r2SCAN run on monoclinic Ga2SeS2 (Cc) finished: E_f = -0.77 eV per atom